{"formula": "monoclinic CrTiO₄", "sg": "P2₁/c", "xc": "r2SCAN+U", "magnetisation [T]": 0.39, "spin polarisation at Fermi level [%]": 100}